InGaZnO4 in a low-density amorphous state at 5.24 g/cm³, O atom (bonded to 1 In and 3 Zn at 1.89 to 2.40 Å), sample 3, generated by quenching, no defect introduced by r2SCAN with semicore states (remark: such values missed their lab check; a learned potential made the glass) -> C_Q(¹⁷O) 2.77 MHz